Calculated properties

At the r²SCAN ΔSCF on r²SCAN+rVV10 geometries level, a surface Si atom (bonded to 3 Si, and to C of the adsorbate; 0.4 Å below the adsorbate-free surface's top heavy atom; one of 2 alike) beside intact adsorbed MgCp2 on clean Si(100)-p(2×2) surface with asymmetric dimers (coverage 0.85 × 10¹⁴ cm⁻²) (remark: its lab check passed, but had no case like this; partly dissociated, with a bond stretched by over 18%) shows a Si 2p3/2 BE (vs. E_vac of the adsorbate-free surface, one-point calibration to experiment) of 104.62 eV, a Si 2p3/2 BE shift from the substrate signal of 0.37 eV, a Si 2p3/2 XPS shift due to initial-state effects, measured from the substrate's own peak of 0.35 eV and a ΔBE_final(Si 2p3/2) vs. substrate peak of 0.02 eV.